| Compound | Space group | Functional | Remark | Mixing enthalpy with respect to P4/mmm V2Ir3Al and P4/mmm V2Ir3In [meV per atom] |
|---|---|---|---|---|
| tetragonal V4Ir6AlIn intermetallic | I4/mmm, tetragonal | HSE06 | doubtful: the cell and its end members may not have kept one structure | 38.12 |